Computed values

formula & space group & system & functional & calculated widest gap near the Fermi level [eV] & calculated gap between filled and empty levels [eV] \\
\hline
GaAlN2 & C222 & neutral N interstitial, under -1.5% of biaxial strain in the (110) plane ({100} on the underlying cubic axes), 32-atom cell & PBE+D3 & 1.243 & 0.428 \\